crystal	space group	theory	states at the Fermi level [per eV per atom]
Ca2ZnAl2	C2/m	DFT (r2SCAN)	0.60
Hf2Pt9Ga	P4/mmm	DFT (r2SCAN)	0.34
Ti4GaCN2	P63/mmc	DFT (r2SCAN)	0.50
CeCoGa	C2/m	DFT (r2SCAN)	0.64
Na2Tl2IrO6	C2/m	DFT (r2SCAN)	0.25
PrRhSn	P-62m	DFT (r2SCAN)	0.79
Ta5Nb4V	P4/mmm	DFT (r2SCAN)	1.22
Sc4SBr6	Pbam	r2SCAN+rVV10	0.32
MoNi2B4	Immm	DFT (r2SCAN)	0.41
HoCoGa5	P4/mmm	DFT (r2SCAN)	0.25
NbVIr2	P4/mmm	DFT (r2SCAN)	0.52
Ti5Ga	P-62m	DFT (r2SCAN)	0.81
Sc3Zr3CuTe2	P-62m	DFT (r2SCAN)	0.92
Mg4Pd2Sn3	C2/m	DFT (r2SCAN)	0.35
Ti6NiRh5	Immm	DFT (r2SCAN)	1.07
Y3NiGa5	P-62m	DFT (r2SCAN)	0.25
Ag3Au2Zn	Cmmm	DFT (r2SCAN)	0.27
Sr2Mg6Al	C2/m	DFT (r2SCAN)	0.44
SrAu6Ge4	I-42m	DFT (r2SCAN)	0.24
Rb3Pa2USe6	C2/m	r2SCAN+rVV10	0.59
V3Al	P4/mmm	DFT (r2SCAN)	0.47
ScMnNiSi2	I-4m2	DFT (r2SCAN)	0.46
Ca3AuSn3Bi2	P-62m	r2SCAN+rVV10	0.45
Sc2HfFe	Cmcm	DFT (r2SCAN)	0.83